First-principles data

Crystal & Symmetry & Case & Method & Density of electronic states g(E) within roughly 0.2 eV on either side of the Fermi level [states/eV per atom] \\
\hline
ZrNbSn2Sb2 & P4mm & on the lattice of ZrNbGe2Sb2 & DFT (PBEsol) & 0.290 \\